* Cs3NbTe4 (Pnma, orthorhombic), (210) surface plane: r2SCAN+rVV10 surface energy 0.25 J/m²